DFT results

[HSE06 on r2SCAN geometries] amorphous Ga-Zn-O with Ga:Zn = 1:2, Ga atom (bonded to 4 O; 3.24 Å from the defect) at interstitial H (charge -1; as H on metal; nearest metals Ga at 1.6 Å, Zn at 2.9 Å, Zn at 3.1 Å, Ga at 3.2 Å and Zn at 3.4 Å) (remark: such values missed their lab check; a learned potential made the glass; usually not the lowest form at this charge): quadrupole coupling C_Q of ⁷¹Ga = -18.6 MHz
[r2SCAN ΔSCF on r2SCAN+rVV10 geometries] clean AlN(10-10) surface, C atom (bonded to O and Mo; C-O 1.14 Å, C-Mo 2.06 Å; one of 2 alike) of intact adsorbed Mo(CO)6, coverage 1.08 per nm² (remark: its lab check passed, but had no case like this; a bond of the surface opens): core-level C 1s binding energy (from the vacuum level of the adsorbate-free surface, calibrated to one measured line) = 290.67 eV
[r2SCAN+rVV10] bare Si0.5Ge0.5(100) in the p(2×2) buckled-dimer reconstruction, O atom (bonded to C, and to Si of the surface) of intact adsorbed CO2, coverage 0.82 per nm² (remark: one random arrangement of the alloy): bond length O-C = 1.37 Å, bond length O-Si (to the surface) = 1.73 Å, height above the adsorbate-free surface's top heavy atom = 1.1 Å
[HSE06 ΔSCF] pseudomorphic Al0.25Ga0.75N/GaN(0001), N atom (bonded to 4 Ga at 1.91 to 1.97 Å; 2.4 Å from the defect's centre; 0.9 Å into the Al0.25Ga0.75N from the interface at the Ga face (0001) of GaN) at interstitial H (charge -1; 2.3 Å into the Al0.25Ga0.75N from the interface at the Ga face (0001) of GaN) in a stack (remark: atoms' shifts narrowly missed their lab check; one small model of the interface; the alloy is an ordered stand-in): core-level N 1s binding-energy shift (relative to the same atom without the defect) = -0.75 eV
[r²SCAN] h-BN [P63/mmc], O on N's site next to O on N's site, at the measured lattice, charge 0, C1 symmetry, atom: the defect's O with the longer distance to its nearest B, with 2 B as neighbours: bond angle B-O-B = 125 degrees
[harmonic transition-state theory on rev-vdW-DF2] the reaction CH3CH(CH3)NH2* → CH3CH(CH3)NH* + H* on Ni/Si-terminated NiSi(010) (axes b < a < c) (remark: this method missed its lab check on barriers): log10 of the forward rate constant in s⁻¹ (200 °C) = 7.4, log10 of the forward rate constant in s⁻¹ (300 °C) = 8.3, log10 of the forward rate constant in s⁻¹ (400 °C) = 9.0, log10 of the backward rate constant in s⁻¹ (300 °C, per site at unit coverages) = 4.9, log10 of the reaction probability per collision from the gas (300 °C) = 0.0
[RPBE//rev-vdW-DF2] cyclo[C(CHCHO)CHCHCHCH] surface species on rhodium (100) (remark: the same calculation in rev-vdW-DF2 missed its lab check on binding energies): harmonic free energy of adsorption at 10 Pa (200 °C) = -1.12 eV, harmonic free energy of adsorption at 10 Pa (300 °C) = -0.80 eV, harmonic free energy of adsorption at 10 Pa (400 °C) = -0.48 eV
[r2SCAN+rVV10] OH-functionalized amorphous SiO2 (4.1 groups/nm²), reaction O-H* + O-La(C5H5)2* → (O)2La(C5H5)* + CpH (later ligand exchange; following O-H* + LaCp3 → O-La(C5H5)2* + CpH; the grafted La is bonded to one O and two OH of the surface), 1.45 nm² cell (remark: one patch of a glass that a learned potential made): highest occupied level of the slab (before the step, relative to vacuum) = -5.86 eV, lowest unoccupied level of the slab (before the step, relative to vacuum) = -1.90 eV, change in the cell's outward dipole (at the transition state, from the surface before the step) = -0.03 e Å
[ωB97X-D3(BJ)] saddle point for the gas-phase NbClF4 + HCl → NbCl2F3 + HF protonolysis reaction, singlet path: magnitude of the imaginary frequency = 649 cm-1, total Hirshfeld charge on the first reactant's atoms = 0.00 e
[PBE0-D3(BJ)/SMD//B3LYP-D4] combined attack of H3PO4(aq) and H3O⁺(aq) that cleaves the Si–N bond in silicon nitride modeled as the cluster Si(NH2)F2-NHSiH3, 3 further explicit waters, etchant at 1 mol/L, its parts already together, associative path (remark: this method missed its lab check): Gibbs energy of the fourth intermediate relative to the separated reactants (adduct, 25 °C) = -71.3 kJ/mol, Gibbs energy of the fifth transition state relative to the separated reactants (Si-N breaks, 25 °C) = -20.1 kJ/mol, Gibbs energy of the product complex relative to the separated reactants (25 °C) = -85.9 kJ/mol
[r²SCAN] Ag at the Mo(110)/TiN(001) coincidence interface, one solute atom per 0.84 nm², matched at 12:10 surface cells, rotated by 26.2°, TiN strained by -1.9% and -4.1% (remark: this method missed its lab check; an idealized interface, with no sites tried inside the TiN; the fracture surfaces are metastable): Rice-Wang change in the work of separation per solute atom (negative if embrittling) (solute on the Mo fracture surface) = -1.32 eV, change in the work of separation per area (solute on the Mo fracture surface) = -0.25 J/m²
[HSE06 on r2SCAN geometries] S-doped BP (F-43m, 6.25% of P sites substituted, 2.7×10²¹ cm⁻³), periodic array of neutral dopants, at the undoped r2SCAN lattice, no spin-orbit coupling (remark: this method missed its lab check): calculated change in the band gap (undoped host with as many electrons in jellium) = -0.070 eV, optical effective mass (undoped host with as many electrons in jellium) = 0.426 m_e, unscreened plasma energy (undoped host with as many electrons in jellium) = 2.95 eV
[r2SCAN with semicore states] amorphous Ga-Zn oxide (Ga:Zn = 5:1), O atom (bonded to 3 Ga at 1.85 to 1.96 Å), defect-free, quenched sample 3 (remark: such values missed their lab check; a learned potential made the glass): quadrupole coupling C_Q of ¹⁷O = 6.19 MHz
[r²SCAN] Ru [P63/mmc], ordered alloy with Pd on 1 of 16 Ru sites, neutral Ru15Pd cell of symmetry P-6m2, in tension along [0001], other stresses relaxed (remark: run without spin, though a magnetic state lies lower at the highest stress): distance between the Ru-Ru neighbours that the load stretches most (at 10% tensile strain) = 2.913 Å, distance between the Ru-Ru neighbours that the load stretches most (at 12.5% tensile strain) = 3.034 Å, distance between the Ru-Ru neighbours that the load stretches most (at 15% tensile strain) = 3.122 Å, distance between the Ru-Ru neighbours that the load stretches most (at 17.5% tensile strain) = 3.202 Å
[PBEsol ΔSCF on r2SCAN+rVV10 geometries] OH- and NH-covered beta-phase Si3N4(0001) (6.0 and 6.0 per nm², respectively), surface N atom (bonded to H and Si, and to O of the adsorbate; donating an H bond to O; 1.3 Å below the adsorbate-free surface's top heavy atom) beside adsorbed atomic O, coverage 0.67 per nm² (remark: its lab check passed, but had no case like this; the surface is metastable, as it has a lower form; a bond of the surface opens): core-level N 1s binding energy (from the vacuum level of the adsorbate-free surface, calibrated to one measured line) = 405.39 eV, core-level N 1s binding-energy shift (relative to the substrate's own line) = 2.47 eV
[PBEsol] ZrO2, tetragonal, S.G. P42/nmc, 6.25% of cation sites occupied by Sn, clamped to the polar phase's (001) plane at 0% biaxial strain, in its own lowest orientation, one quasi-random Zr30Sn2O64 cell (remark: not checked against measurements): mean optical permittivity = 5.51
[r²SCAN] amorphous Ga-Zn-O with Ga:Zn = 1:5, O atom (bonded to 1 Ga and 3 Zn; 3.09 Å from the defect) at an O vacancy holding two H (charge 0; as two H on metals; the missing O was bonded to 4 Zn; nearest metals Zn at 2.0 Å, Zn at 2.1 Å, Zn at 2.4 Å, Zn at 2.8 Å and Zn at 2.9 Å) (remark: such values missed their lab check; a learned potential made the glass; includes a lasting rearrangement of the glass): quadrupole coupling C_Q of ¹⁷O = 4.14 MHz, field-gradient asymmetry η = 0.67
[HSE06 (partly with r2SCAN force constants) + T-matrix] alpha-Al2O3 [R-3c], interstitial nitrogen, charge +3 (remark: not checked against measurements; the defect's scattering is probably a little low; a charged defect's resonance can depend on the cell's size): lowest resonant phonon-scattering frequency (sharp or broad, from the scattering phase shifts) = 5.2 THz
[r2SCAN+rVV10 with HSE06 band edges + a hydrogenic model with r2SCAN's band mass] galena (PbS) [Fm-3m], Sc on Pb's site (remark: spin-orbit coupling matters here, and is left out; less sure for a partly filled d or f shell; this method missed its lab check): transition level above valence band (+1/0) = 0.80 eV, transition level below conduction band (+1/0) = 0.00 eV
[transition-state theory on r2SCAN+rVV10] a single Al adatom on Cu(100) under 1.5% of biaxial compression (remark: not checked against measurements; the prefactor is assumed, and may be tenfold off): rate per path of exchange with a surface atom (25 °C) = 0.019 s⁻¹, rate per path of exchange with a surface atom (100 °C) = 16 s⁻¹, rate per path of exchange with a surface atom (250 °C) = 34000 s⁻¹, rate per path of exchange with a surface atom (400 °C) = 2.4e+06 s⁻¹
[HISS] C-type Sc2O3, substitutional magnesium impurity at the scandium site, on the Sc site with 6 O neighbours at a mean 2.12 Å, net spin 2 μB at charge +1 and 1 μB at charge 0 (remark: the same atoms are lower as another defect; such values missed their lab check): effective phonon energy (charge +1, along the +1/0 configuration coordinate) = 44 meV, relaxation energy (charge 0, from the geometry of charge +1) = 1.57 eV, Huang Rhys factor (charge 0, from the geometry of charge +1) = 30, effective phonon energy (charge 0, along the +1/0 configuration coordinate) = 49 meV, emission width at 0 K (electron capture at charge +1) = 0.67 eV
[r2SCAN molecular dynamics] clean m-HfO2(-111), recoil ejection of Hf from the surface, kick 50° from the outward normal at a random open azimuth to the Hf atom, which has 6 Hf-O bonds to the surface and lies 0.91 Å below the highest atom, 1.31 nm² cell at 0 K, one trajectory after a recoil of 37.87 eV: gain in potential energy (at 113.16 fs) = 19.64 eV, gain in potential energy (at 141.49 fs) = 20.12 eV, gain in potential energy (at 176.2 fs) = 20.83 eV, gain in potential energy (at 205.92 fs) = 21.37 eV
[PBEsol] Ni3Al [Pm-3m], L12 structure, in tension along [100], other stresses relaxed (remark: past the first instability in PBEsol): shortest Ni-Ni distance (among the unstrained crystal's neighbours, at the highest stress) = 2.34 Å, longest Ni-Ni distance (among the unstrained crystal's neighbours, at the highest stress) = 2.90 Å, shortest Ni-Al distance (among the unstrained crystal's neighbours, at the highest stress) = 2.34 Å, longest Ni-Al distance (among the unstrained crystal's neighbours, at the highest stress) = 2.90 Å
[RPBE//rev-vdW-DF2] reaction MoO2Br2* + Si* → MoO2Br* + SiBr* on Si-terminated Mo3Si(110) precovered with 11.8 O per nm², 1.35 nm² cell (remark: the surface itself rearranges; the layer rearranges into a higher form than its reference, and a lower one may exist; the layer has a lower arrangement that the search missed; the barrier may be too low, as DFT didn't follow the whole path; DFT didn't follow the whole path): activation barrier from the separately adsorbed reactants = 1.49 eV
[HSE06] N_O near the Al2O3/Al0.25Ga0.75N(0001) interface, 1.7 Å into the amorphous Al2O3 from interface 2, the N face, (000-1), of Al0.25Ga0.75N against Al2O3, at a site bonded to 3 Al, Fermi level at the VBM of Al0.25Ga0.75N, against N2 molecules and O2 molecules (remark: one site in one model; not checked against measurements): formation energy (charge +1) = 4.74 eV, formation energy (charge 0) = 5.19 eV
[PBE0-D3(BJ)/SMD//B3LYP-D4] the aqueous oxidation of the Si-H bond of Si(OSiH3)(SiH3)2-H (a cluster model of silicon's native oxide) by H2O2 with HF, 3 further explicit waters, etchant at 1 mol/L, its parts already together, multistep oxidation (remark: this method missed its lab check): Gibbs energy of the reactant complex relative to the separated reactants (25 °C) = 28.5 kJ/mol, Gibbs energy of the first transition state relative to the separated reactants (Si-O forms and 3 H transfers, 25 °C) = 72.8 kJ/mol, Gibbs energy of the intermediate relative to the separated reactants (adduct, 25 °C) = 74.9 kJ/mol, Gibbs energy of the second transition state relative to the separated reactants (H-O forms, Si-H breaks, O-O breaks and H transfer, 25 °C) = 89.5 kJ/mol, Gibbs energy of the product complex relative to the separated reactants (25 °C) = -417.7 kJ/mol
[TASK] Si vacancy close to the SiO2/strained Si0.75Ge0.25(110) interface (in-plane lattice constant of Si), 6.7 Å into the Si0.75Ge0.25 from interface 1, at a site bonded to 2 Ge + 2 Si (remark: one site in one model; shallow levels aren't counted): stable charge with the Fermi level at the VBM of Si0.75Ge0.25 = 0.00 e, stable charge with the Fermi level at the CBM of Si0.75Ge0.25 = -2 e
[r2SCAN+rVV10//rev-vdW-DF2] cyclo[C(CH2)CHCHCHCH] surface species on iridium (100) (remark: the same calculation in rev-vdW-DF2 missed its lab check): adsorption energy (negative if bound) = -4.88 eV, formation energy (against CH4(g) and H2(g)) = 3.96 eV
[HSE06 on r2SCAN geometries] InGaZnO4 in the amorphous state, H atom (neighbours Zn at 1.64 Å (which has 3 O), In at 1.98 Å (5 O); nearest O at 2.70 and 2.76 Å) at an O vacancy holding one H (charge 0; as H on metal; the missing O was bonded to 3 In and 1 Zn; nearest metals Zn at 1.8 Å, In at 2.2 Å, In at 2.4 Å, In at 2.6 Å and Zn at 3.0 Å) (remark: not checked against measurements; a learned potential made the glass; it may ionize in a larger cell; this form is never the stable one in HSE06): isotropic ¹H hyperfine coupling = 5.6 MHz, principal ¹H hyperfine value (smallest in size) = 4.7 MHz, principal ¹H hyperfine value (middle in size) = 5.0 MHz, principal ¹H hyperfine value (largest in size) = 7.1 MHz
[DD-PBE0 on HSE06 geometries] monoclinic Ga2O3, substitutional magnesium impurity at the gallium site adjacent to a substitutional magnesium impurity at the gallium site, charge +1, spin 3/2, on the Ga site with 6 O at a mean 2.00 Å and the Ga site with 6 O at a mean 2.00 Å, about C1 symmetry, nucleus: Mg with 6 O at 1.97 to 2.15 Å, part of the defect, 2.15 Å from the atom with the most spin: quadrupole coupling eQVzz/h of ²⁵Mg = -10.0 MHz, net spin on the atom (in its Voronoi cell) = -0.007 electrons
[r2SCAN with semicore states] amorphous Ga-Zn-O with Ga:Zn = 1:1, Zn atom (bonded to 4 O at 1.91 to 2.14 Å), defect-free, quenched sample 8 (remark: such values missed their lab check; a learned potential made the glass): quadrupole coupling C_Q of ⁶⁷Zn = 29.4 MHz
[PBEsol + defect scattering theory] TiSi2 [Cmcm], interstitial oxygen (remark: not checked against measurements): residual resistivity in the dilute limit (averaged over directions) = 30.8 μΩ cm per at.%